First-principles data

reduced-density amorphous InGaZnO4 (ρ = 4.75 g cm⁻³), In atom (bonded to 4 O and 1 H; to 5 O without the defect; 2.23 Å from the defect) at an O vacancy holding one H (charge -1; as H on metal; the missing O was bonded to 2 In and 1 Ga; nearest metals Ga at 1.8 Å, In at 2.2 Å, Zn at 2.7 Å, Ga at 3.0 Å and In at 3.2 Å) by DFT-r2SCAN (remark: such values missed their lab check, which had only other elements; a learned potential made the glass; it may ionize in a larger cell; metals trap two of the electrons, and in HSE06 such forms are almost never as stable as charge +1) => C_Q(¹¹⁵In) 248 MHz, EFG tensor asymmetry 0.88
α-cristobalite SiO2(101) with 4.9 single silanols per nm², reaction O-WF5* + BEt3 → O-WEtF4* + BEt2F (ligand swap with a co-reactant; following O-H* + WF6 → O-WF5* + HF; the grafted W is bonded to one O of the surface), 1.63 nm² cell by r²SCAN+rVV10 => d(W–C) at the TS (bond formed) 2.60 Å, d(B–F) at the TS (bond formed) 1.57 Å, TS bond length of the C–B bond that is cleaved 1.77 Å, TS bond length of the W–F bond that is cleaved 2.01 Å, minimum possible magnitude of the imaginary frequency at the saddle point 34 1/cm